{"compound": "amorphous SiO2 with 4.1 F per nm²", "system": "ligand transfer F* + HBr → Br* + HF, which hands Br to a top Si atom (originally bonded to 3 O and 1 F), 1.45 nm² cell", "method": "transition-state theory on HSE06-D3(BJ)//r2SCAN+rVV10", "remark": "r2SCAN+rVV10 missed its lab check on barriers; one patch of a glass that a learned potential made; the surface is metastable, as it has a lower form", "log10 of the rate of crossing the barrier in s⁻¹ (from the gas at 1 Torr, per free site, 150 °C)": -16.5, "log10 of the rate of crossing the barrier in s⁻¹ (from the gas at 1 Torr, per free site, 250 °C)": -12.9, "log10 of the rate of crossing the barrier in s⁻¹ (from the gas at 1 Torr, per free site, 350 °C)": -10.4, "log10 of the rate constant of crossing the barrier in s⁻¹ (from the adsorbed state, 150 °C)": -11.5, "log10 of the rate constant of crossing the barrier in s⁻¹ (from the adsorbed state, 250 °C)": -7.2, "log10 of the rate constant of crossing the barrier in s⁻¹ (from the adsorbed state, 350 °C)": -4.2}